According to rVV10, C12H12Br4CuN2 (space group #2) (biaxial ε_∥ = +1.6%, (100) plane) (remark: doubtful: a missing or small moment may come from starting with too little spin, or none) has a D(E) averaged from about 0.4 eV below to about 0.4 eV above E_F of 0.088 states/eV per atom.
At the DFT (r2SCAN) level, PdPtBi2O8 (space group P2/m) shows a D(E) averaged from about 0.4 eV below to about 0.4 eV above E_F of 0.329 states/eV per atom.
According to HISS, Sr2Mg2SiSn (space group #11) (in the Sr2Mg2SiGe lattice) has a D(E) averaged from about 0.4 eV below to about 0.4 eV above E_F of 0.061 states/eV per atom.
According to DFT (LDA), La4BiS7 (space group #115) (P = 3 GPa) has a D(E) averaged from about 0.4 eV below to about 0.4 eV above E_F of 0.212 states/eV per atom.
According to DFT (r2SCAN), TiNbS4 (space group C2/m) has a D(E) averaged from about 0.4 eV below to about 0.4 eV above E_F of 0.408 states/eV per atom.
According to DFT (LDA), UOsGa5 (space group P4/mmm) has a D(E) averaged from about 0.4 eV below to about 0.4 eV above E_F of 0.853 states/eV per atom and a max. atomic spin moment m_s of 1.358 μB.
According to MGGAC, Os2Ni9As (space group #123) has a D(E) averaged from about 0.4 eV below to about 0.4 eV above E_F of 1.371 states/eV per atom.
At the DFT (PBEsol) level, PdSn3P4 (space group #7) shows a D(E) averaged from about 0.4 eV below to about 0.4 eV above E_F of 0.280 states/eV per atom and a ΔE vs. I-42m order of 37.96 meV per atom.
At the DFT (r2SCAN) level, In8As3Sb5 (space group #21) (in the In8P3Sb5 lattice) shows a D(E) averaged from about 0.4 eV below to about 0.4 eV above E_F of 0.380 states/eV per atom.
According to DFT (PBEsol), BaBiO3 (space group Pm-3m) (remark: doubtful: the cells may differ in a second way, such as a distortion that only some of them made, so their differences needn't come from the stated change) has a D(E) averaged from about 0.4 eV below to about 0.4 eV above E_F of 0.150 states/eV per atom.
At the HSE06+D3(BJ) level, Ti5SSe5Te4 (space group #156) (in the Hf5SSe5Te4 lattice) shows a D(E) averaged from about 0.4 eV below to about 0.4 eV above E_F of 0.331 states/eV per atom.
At the DFT (PBEsol) level, BaVO2H (space group P4/mmm) (on the lattice of SrVO2H) shows a D(E) averaged from about 0.4 eV below to about 0.4 eV above E_F of 0.440 states/eV per atom and a max. atomic spin moment m_s of 0.843 μB.
At the r2SCAN+SOC level, CsTlTcFCl5 (space group #99) shows a D(E) averaged from about 0.4 eV below to about 0.4 eV above E_F of 0.833 states/eV per atom and a ΔE vs. Imm2 order of -10.45 meV per atom.
According to r2SCAN+D3(BJ), Zr2TiTaS8 (space group #164) has a D(E) averaged from about 0.4 eV below to about 0.4 eV above E_F of 0.305 states/eV per atom.
According to DFT (LDA), Ba4TiRuO8 (space group #65) (ε_[010] = -1.5%, uniaxial) has a D(E) averaged from about 0.4 eV below to about 0.4 eV above E_F of 0.265 states/eV per atom, a spin polarization near E_F of -83.62 % and a max. atomic spin moment m_s of 1.252 μB.
At the DFT (r2SCAN) level, Zn6STeSe4 (space group #12) shows a D(E) averaged from about 0.4 eV below to about 0.4 eV above E_F of 0.297 states/eV per atom.
According to DFT (PBEsol), Cr3NbHf2N6 (space group #156) (P = 2.5 GPa) has a D(E) averaged from about 0.4 eV below to about 0.4 eV above E_F of 0.408 states/eV per atom, a spin polarization near E_F of 15.48 % and a max. atomic spin moment m_s of 2.390 μB.
According to r2SCAN+rVV10, Mo3VSe4Te4 (space group #6) (ε_[010] = -3%, uniaxial) has a D(E) averaged from about 0.4 eV below to about 0.4 eV above E_F of 0.376 states/eV per atom, an E(ε) − E(0) of 8.799 meV per atom and a longitudinal stress in uniaxial tension (+) or compression (−) of -3.782 GPa.
At the DFT (r2SCAN) level, Fe4Co3MnB4 (space group Amm2) shows a D(E) averaged from about 0.4 eV below to about 0.4 eV above E_F of 0.551 states/eV per atom, a spin polarization near E_F of -49.74 % and a max. atomic spin moment m_s of 3.040 μB.
At the DFT (r2SCAN) level, Ba5Ga6 (space group P-6m2) (on the lattice of Ba5Al6) shows a D(E) averaged from about 0.4 eV below to about 0.4 eV above E_F of 0.578 states/eV per atom, a G_VRH of 16.50 GPa, a VRH-averaged elastic modulus E of 40.00 GPa, an elastic constant C11 of 46.35 GPa, an elastic constant C12 of 7.94 GPa and an elastic constant C13 of 14.83 GPa.
According to HISS, FePt3 (space group #123) has a D(E) averaged from about 0.4 eV below to about 0.4 eV above E_F of 0.426 states/eV per atom, a spin polarization near E_F of -3.65 % and a max. atomic spin moment m_s of 3.965 μB. In experiments on FePt3 (Cu3Au type, Pm-3m), the ordered moment is 3.3 μB (for Fe, atomically ordered, neutron diffraction).
According to DFT (PBEsol), ZrRhGa (space group Pnma) has a D(E) averaged from about 0.4 eV below to about 0.4 eV above E_F of 0.613 states/eV per atom and a relative total energy (P-62m phase taken as zero) of 34.40 meV per atom.
At the DFT (LDA) level, Cr3Se4 (space group R-3) (remark: doubtful: the average over energy may be far from the value at the Fermi level itself, and can even change the other way) shows a D(E) averaged from about 0.4 eV below to about 0.4 eV above E_F of 0.772 states/eV per atom.
At the BEEF-vdW level, NiPb4 (space group #152) (in the NiSn4 lattice) shows a D(E) averaged from about 0.4 eV below to about 0.4 eV above E_F of 0.451 states/eV per atom.
According to DFT (r2SCAN), Nb8Ti3AlMo4 (space group #221) has a D(E) averaged from about 0.4 eV below to about 0.4 eV above E_F of 1.090 states/eV per atom.
According to MS0, Y2Ni6AlTl3 (space group #12) (biaxial ε_∥ = +2%, (100) plane) has a D(E) averaged from about 0.4 eV below to about 0.4 eV above E_F of 0.822 states/eV per atom.
According to DFT (r2SCAN), silver gallium ditelluride (AgGaTe2) (space group #38) has a D(E) averaged from about 0.4 eV below to about 0.4 eV above E_F of 0.243 states/eV per atom.
According to DFT (PBEsol), FeRuCu2O8 (space group I-4) has a D(E) averaged from about 0.4 eV below to about 0.4 eV above E_F of 0.447 states/eV per atom, a spin polarization near E_F of 20.45 % and a max. atomic spin moment m_s of 0.750 μB.
At the DFT (r2SCAN) level, Ru4NiRh3Co6 (space group #6) shows a D(E) averaged from about 0.4 eV below to about 0.4 eV above E_F of 1.046 states/eV per atom, a spin polarization near E_F of -35.16 % and a max. atomic spin moment m_s of 2.153 μB.
At the hybrid DFT (HSE06) level, Pt9AuSn2 (space group #123) (biaxial ε_∥ = +1%, (001) plane) shows a D(E) averaged from about 0.4 eV below to about 0.4 eV above E_F of 0.627 states/eV per atom and an average of the two in-plane principal stresses (tension taken as positive) of 1.333 GPa.
According to mBEEF, VPdPt (space group Pmmn) has a D(E) averaged from about 0.4 eV below to about 0.4 eV above E_F of 0.724 states/eV per atom.
At the DFT (LDA) level, CoPt3 (space group Pm-3m) (spins tetrahedral) shows a D(E) averaged from about 0.4 eV below to about 0.4 eV above E_F of 1.557 states/eV per atom, a max. atomic spin moment m_s of 1.737 μB and an energy relative to the state initialized with parallel spins of 66.52 meV per Co atom. Measurements on CoPt3 (L1_2 ordered, Pm-3m) find an ordered moment of 1.64 μB (for Co, bulk, chemically ordered, polarized neutron scattering).